Computed values

At the r2SCAN level, Ag₂CdGeTe₄ (I4̄2m, tetragonal) shows a magnetic moment of 0.00 μB per atom.